HSE06 at r2SCAN's lattice predicts that the Ga_Al-Si_Al complex in θ-aluminium oxide (q = -1, point group C1) has a defect bond length d_Si-O (shortest) of 1.649 angstrom.